{"compound": "orthorhombic Nb₈Ga", "space_group": "Fmmm", "method": "PBEsol+DMFT", "largest long-lived d-shell local moment in the paramagnetic state [μB]": 0.143, "largest instantaneous d-shell moment m_inst [μB]": 1.745, "quasiparticle mass renormalization": 1.116}
{"compound": "Lu2Rh2Sb", "space_group": "Immm", "method": "PBEsol+DMFT", "largest long-lived d-shell local moment in the paramagnetic state [μB]": 0.055, "largest instantaneous d-shell moment m_inst [μB]": 1.164, "quasiparticle mass renormalization": 1.048}
{"compound": "ScIrRhSi2", "space_group": "I-4m2", "method": "PBEsol+DMFT", "largest long-lived d-shell local moment in the paramagnetic state [μB]": 0.000, "largest instantaneous d-shell moment m_inst [μB]": 1.157, "quasiparticle mass renormalization": 1.015}
{"compound": "tetragonal TiAuIn₂", "space_group": "P4/mmm", "method": "PBEsol+DMFT", "largest long-lived d-shell local moment in the paramagnetic state [μB]": 0.271, "largest instantaneous d-shell moment m_inst [μB]": 1.713, "quasiparticle mass renormalization": 1.236}
{"compound": "orthorhombic Pd₄Ni", "space_group": "Immm", "system": "constrained to the Rh₄Ni lattice", "method": "PBEsol+DMFT", "largest long-lived d-shell local moment in the paramagnetic state [μB]": 0.664, "largest instantaneous d-shell moment m_inst [μB]": 1.055, "quasiparticle mass renormalization": 1.640}
{"compound": "rhombohedral CdNiC₂O₆", "space_group": "R3̄", "system": "+2% equibiaxial strain in (0001)", "method": "PBEsol+DMFT", "largest long-lived d-shell local moment in the paramagnetic state [μB]": 1.886, "largest instantaneous d-shell moment m_inst [μB]": 1.917}
{"compound": "tetragonal MgScRh", "space_group": "I4mm", "method": "PBEsol+DMFT", "largest long-lived d-shell local moment in the paramagnetic state [μB]": 0.043, "largest instantaneous d-shell moment m_inst [μB]": 1.104, "quasiparticle mass renormalization": 1.037}
{"compound": "tetragonal Mn₇Ir", "space_group": "I4/mmm", "method": "PBEsol+DMFT", "largest long-lived d-shell local moment in the paramagnetic state [μB]": 3.511, "largest instantaneous d-shell moment m_inst [μB]": 3.685}
{"compound": "hexagonal Ni₆SnSb", "space_group": "P6̄m2", "method": "PBEsol+DMFT", "largest long-lived d-shell local moment in the paramagnetic state [μB]": 0.088, "largest instantaneous d-shell moment m_inst [μB]": 0.981, "quasiparticle mass renormalization": 1.501}
{"compound": "rhombohedral Ti₂AlN", "space_group": "R3m", "method": "PBEsol+DMFT", "largest long-lived d-shell local moment in the paramagnetic state [μB]": 0.099, "largest instantaneous d-shell moment m_inst [μB]": 1.560, "quasiparticle mass renormalization": 1.164}
{"compound": "G-phase MnAl₁₂", "method": "PBEsol+DMFT", "largest long-lived d-shell local moment in the paramagnetic state [μB]": 0.209, "largest instantaneous d-shell moment m_inst [μB]": 1.958, "quasiparticle mass renormalization": 1.090}
{"compound": "CoCuZnAl", "space_group": "Cmm2", "method": "PBEsol+DMFT", "largest long-lived d-shell local moment in the paramagnetic state [μB]": 0.305, "largest instantaneous d-shell moment m_inst [μB]": 1.335, "quasiparticle mass renormalization": 1.444}